Computed values

With DFT (r2SCAN), we obtain for a Si vacancy with 3 added H atoms near the Si3N4/Si(001) interface (3.8 Å from interface 1 on the Si side) (remark: one site in one model; this method missed its lab check) a Si-H bond length (charge state 0) of 1.487 Å, a harmonic Si-H stretch wavenumber (charge state 0) of 2181 cm-1, an anharmonic Si-H stretch wavenumber (charge state 0) of 2107 cm-1, a harmonic Si-D stretch wavenumber (charge state 0) of 1569 cm-1 and an anharmonic Si-D stretch wavenumber (charge state 0) of 1531 cm-1. With hybrid DFT (HSE06), we obtain for Y on Al's site next to Zn on Al's site in α-Al2O3 (space group R-3c) (charge 0, spin 1/2, about C1 symmetry, nucleus: Al with 6 O at 1.85 to 1.96 Å, 1.92 Å from the atom with the most spin) (remark: the isotropic part lacks core polarization) a principal ²⁷Al hyperfine value (smallest in size) of -13.9 MHz, a principal ²⁷Al hyperfine value (middle in size) of -17.9 MHz and a principal ²⁷Al hyperfine value (largest in size) of -18.0 MHz. Calculations on the aqueous cleavage of the Si-N bond of Si(OH)F2-NHSiH3 (a cluster model of silicon nitride) by HF with H3PO4 (3 further explicit waters, etchant at 1 mol/L, its parts already together, associative path) with ωB97M-V/SMD//B3LYP-D4 (remark: this method missed its lab check; no saddle was found, so a constrained structure stands in for it) yield an electronic energy of the third transition state relative to the separated reactants (Si-N breaks) of -63.6 kJ/mol. With PBEsol (partly with r²SCAN force constants) + T-matrix and Boltzmann transport, we obtain for Br on C's site in 3C-SiC (space group F-43m) (charge +1, no free-carrier scattering, 1e20 defects/cm³) (remark: the same calculation in r2SCAN missed its lab check on dopants that give free carriers; the defect's scattering is probably a little low; from a small supercell, whose images affect the defect strongly) a mean phonon-defect scattering rate from the force-constant change alone (2 THz) of 0.15 ns⁻¹, a mean phonon-defect scattering rate from the force-constant change alone (3 THz) of 1.1 ns⁻¹, a mean phonon-defect scattering rate from the force-constant change alone (4 THz) of 6.3 ns⁻¹, a mean phonon-defect scattering rate from the force-constant change alone (6 THz) of 260 ns⁻¹, a mean phonon-defect scattering rate from the force-constant change alone (8 THz) of 110 ns⁻¹ and a mean phonon-defect scattering rate from the force-constant change alone (12 THz) of 100 ns⁻¹. With rev-vdW-DF2, we obtain for the band of the skeletal bend at Si bonded to three C and three Mo (mixed with the Mo-C stretch of CH3 bonded to Mo and Si; symmetric Mo-Si stretch of Si bonded to three C and three Mo; one mode per cell) at the reacting site after the step SiMe3(NMe2) → SiMe3* + NMe2* on adsorbate-free Mo(110) (simulation cell of 1.1 nm²) (remark: not checked against measurements; the product may have lower forms) an infrared intensity (per cell, field normal to the surface) of 5.0 km/mol. With ωB97X-D3(BJ), we obtain for the gas-phase insertion transition state [WF6···GeH2]‡ leading to W(GeH2F)F5 (singlet channel, step 1 out of 2) a W-F distance (bond that the reaction breaks) of 1.90 Å, a W-F Mayer bond order (bond that the reaction breaks) of 0.85, a W-Ge distance (bond that the reaction forms) of 3.38 Å, a W-Ge Mayer bond order (bond that the reaction forms) of 0.17, a Ge-F distance (bond that the reaction forms) of 2.34 Å and a Ge-F Mayer bond order (bond that the reaction forms) of 0.13. With DFT (r2SCAN), we obtain for Mg_Hf-H_i in HfZrO4 (space group Pc) (net spin moment: 0 μB for charge +1, 1 μB for charge 0) (remark: one charge is never the lowest (negative U); from an extrapolated curve; such values missed their lab check) a relaxation energy (charge +1, from the geometry of charge 0) of 2.09 eV and a relaxation energy (charge 0, from the geometry of charge +1) of 3.98 eV. With RPBE ΔSCF on r²SCAN+rVV10 geometries, we obtain for a C atom (in C2H5Zn; bonded to 2 H, C and Zn) of reacted ZnEt2 (split into C2H5Zn (on Ta) and C2H5 (on Ta)) on adsorbate-free Ta(110) (surface coverage 0.81 nm⁻²) (remark: not checked against measurements; other products may be lower; a charge-transfer final state, so the main line may lie higher) a core-level C 1s binding-energy shift (relative to C bonded to 2 H, C and Zn in gaseous ZnEt2, after adding the adsorbate-free surface's work function) of -1.56 eV.